Simulation summary

Formula; Case; Functional; Largest atomic spin magnetic moment [μB]
FeGaO2I2; sheet; PBE+U; 4.026